We ran rev-vdW-DF2 on a V_S^{×} center (site 1 of 3) in Ga4SeS3 [P3m1] (32-atom supercell at -0.8% (0001) epitaxial strain) and found that its average outward movement of the atoms coordinating the defect site is -0.160 Å and its largest atomic shift in the host crystal is 0.162 Å.
We ran r²SCAN on a neutral S-on-Re antisite defect in MoRe₃S₄Te₄ [R3m] (48-atom cell) and found that its average outward movement of the atoms coordinating the defect site is -0.132 Å and its largest atomic shift in the host crystal is 0.226 Å.
When a V_Sr^{×} center (9-fold site) in SrTiO3 [P6_3/mmc] (30-site supercell) is calculated with GGA-PBEsol, the average outward movement of the atoms coordinating the defect site is 0.022 Å and the largest atomic shift in the host crystal is 0.169 Å.
We ran LDA on a V_Hf^{×} center in B1 HfN (32-site supercell) and found that its average outward movement of the atoms coordinating the defect site is 0.052 Å and its largest atomic shift in the host crystal is 0.052 Å.
We ran GGA-PBE on a V_N^{×} center (next to 3 Si) in Hf3Si3N8 [R3] (28-site supercell) and found that its average outward movement of the atoms coordinating the defect site is 0.040 Å and its largest atomic shift in the host crystal is 0.169 Å.
We ran GGA-PBEsol on a neutral Li-on-Au antisite in Li3Au [Fm-3m] (32-atom cell) and found that its average outward movement of the atoms coordinating the defect site is 0.100 Å and its largest atomic shift in the host crystal is 0.100 Å.
When a Si_Ge^{×} center (site 3 of 8) in Ge2Si [P3m1] (36-site supercell) is calculated with GGA-PBE, the average outward movement of the atoms coordinating the defect site is -0.044 Å and the largest atomic shift in the host crystal is 0.048 Å.
When a V_In^{×} center in InGaZnO4 [R3m] (28-site supercell) is calculated with GGA-PBEsol, the average outward movement of the atoms coordinating the defect site is 0.204 Å and the largest atomic shift in the host crystal is 0.276 Å.
We ran GGA-PBEsol on a V_S^{×} center (next to 1 Ga and 3 Li) in LiGaS2 [Pmn2_1] (32-site supercell) and found that its average outward movement of the atoms coordinating the defect site is -0.037 Å and its largest atomic shift in the host crystal is 0.573 Å.
When a V_Al^{×} center in Th2AlH4 [I4/mcm] (42-site supercell) is calculated with r²SCAN, the average outward movement of the atoms coordinating the defect site is -0.021 Å and the largest atomic shift in the host crystal is 0.139 Å.
When a V_As^{×} center (next to 6 Al) in ScAl2As3 [P-6m2] (24-site supercell) is calculated with GGA-PBEsol, the average outward movement of the atoms coordinating the defect site is 0.110 Å and the largest atomic shift in the host crystal is 0.110 Å.
We ran GGA-PBEsol on a V_Cu^{×} center in CoCuAl4 [P4/mmm] (24-site supercell) and found that its average outward movement of the atoms coordinating the defect site is -0.052 Å and its largest atomic shift in the host crystal is 0.086 Å.
When a V_Si^{×} center (site 3 of 4) in HfTiSi4 [Amm2] (30-site supercell) is calculated with GGA-PBE, the average outward movement of the atoms coordinating the defect site is -0.015 Å and the largest atomic shift in the host crystal is 0.103 Å.
We ran GGA-PBEsol on a neutral In vacancy in CuPt-ordered InGaP2 [R3m] (28-atom cell) and found that its average outward movement of the atoms coordinating the defect site is -0.376 Å and its largest atomic shift in the host crystal is 0.480 Å.
When a V_Mo^{×} center (site 2 of 2) in SnMoS2Se2 [P3m1] (36-site supercell) is calculated with r2SCAN+rVV10, the average outward movement of the atoms coordinating the defect site is 0.186 Å and the largest atomic shift in the host crystal is 0.446 Å.
When a V_O^{×} center (site 2 of 3) in Ruddlesden–Popper Ba3Zr2O7 (24-site supercell) is calculated with r²SCAN, the average outward movement of the atoms coordinating the defect site is 0.041 Å and the largest atomic shift in the host crystal is 0.041 Å.